crystal, symmetry, method, result
Ca3Cr2O18Se6, R-3c, r2SCAN+U, in-plane (ab) hole effective mass 6.0 m_0; hole effective mass along c 8.2 m_0
CaZn3O4, Cm, r2SCAN, hole effective mass along the b axis 1.9 m_0; effective hole mass mh parallel to [10−1] 3.3 m_0; hole mass 20° off the ab-plane normal 8.1 m_0
LiCa2SiN3, P21/c, r2SCAN, effective mass of holes in a direction inclined at 9° to [101] 2.6 m_0; hole effective mass along the b axis 5.5 m_0; hole eff. mass (21° from a) 10 m_0
C10H8N2O, P-1, r2SCAN+rVV10, effective mass of holes at 12° to the bc-plane normal 3.8 m_0; effective hole mass along a direction 15 degrees from the crystallographic b axis 8.2 m_0; hole mass 14° off the ab-plane normal 18 m_0
monoclinic double perovskite CaMoO6Sr2, -, r2SCAN, hole eff. mass (3° from a) 8.5 m_0; hole effective mass along the b axis 12 m_0; hole mass 3° off the ab-plane normal 16 m_0
Sr6CaZr(BO3)6, R-3, r2SCAN, in-plane (ab) hole effective mass 12 m_0; hole effective mass along c 5.5 m_0
AgSe2Tb, I4_1md, r2SCAN, in-plane (ab) hole effective mass 0.34 m_0; hole effective mass along c 3.8 m_0
double perovskite FeMn2O6Re, -, r2SCAN+U, hole effective mass along the b axis 1.8 m_0; effective mass of holes at 3° to the bc-plane normal 2.7 m_0; hole effective mass mh* at 3° from [001] 3.0 m_0
6H-CdI2, P-3m1, r2SCAN+rVV10, in-plane (ab) hole effective mass 1.2 m_0; hole effective mass along c 2.7 m_0
Ba4O10PtTi2, Cmce, r2SCAN, hole eff. mass (a direction) 1.9 m_0; hole effective mass along c 15 m_0; hole effective mass along the b axis 15 m_0
K2Cr2PuS6, C2/m, r2SCAN, hole eff. mass (6° from a) 2.5 m_0; hole mass 6° off the ab-plane normal 22 m_0
Ba2GaSbO, P21/m, r2SCAN+rVV10, hole effective mass along the b axis 0.33 m_0; effective mass of holes at 22° to the bc-plane normal 0.43 m_0; effective mass of holes in a direction inclined at 7° to [10−1] 2.1 m_0
C20H20Cl4CuN14, P-1, r2SCAN+rVV10, hole eff. mass (a direction) 6.3 m_0
Ag2PRbS2Se2, C2, r2SCAN+rVV10, hole mass 3° off the ab-plane normal 0.31 m_0; hole effective mass along the b axis 0.45 m_0; hole eff. mass (3° from a) 1.0 m_0
BiKSn, P6_3mc, r2SCAN+rVV10, in-plane (ab) hole effective mass 0.41 m_0; hole effective mass along c 0.11 m_0
ordered Cd0.2Zn0.8Te, P3m1, r2SCAN+rVV10, in-plane (ab) hole effective mass 0.61 m_0
C8H16Cu4I4S4, P4/n, r2SCAN+rVV10, in-plane (ab) hole effective mass 6.8 m_0; hole effective mass along c 1.3 m_0
MgAl2Te2Se2, C2, r2SCAN+rVV10, hole eff. mass (a direction) 0.31 m_0; hole effective mass along the b axis 6.0 m_0; out-of-plane hole effective mass (⊥ ab) 13 m_0
Br2Cl4Cs2V, I4/mmm, r2SCAN+U+rVV10, in-plane (ab) hole effective mass 3.2 m_0; hole effective mass along c 4.5 m_0
C12H18CuN4O4, P2_1, r2SCAN+rVV10, hole eff. mass (a direction) 45 m_0
Cl4I2MoTl2, C2/m, r2SCAN+U+rVV10, hole effective mass mh* at 2° from [001] 0.37 m_0; hole effective mass along the b axis 4.7 m_0; effective mass of holes at 2° to the bc-plane normal 12 m_0
Ca2O8Te3, C2/c, r2SCAN, effective mass of holes in a direction inclined at 2° to [10−1] 3.6 m_0; hole effective mass along the b axis 3.9 m_0; effective mass of holes in a direction inclined at 7° to [101] 22 m_0
Au2BaSe4Sn, I222, r2SCAN+rVV10, hole effective mass along the b axis 0.28 m_0; hole effective mass along c 0.52 m_0; hole eff. mass (a direction) 1.8 m_0
AgBi2Cs3K2, R-3m, r2SCAN+rVV10, in-plane (ab) hole effective mass 2.1 m_0; hole effective mass along c 0.97 m_0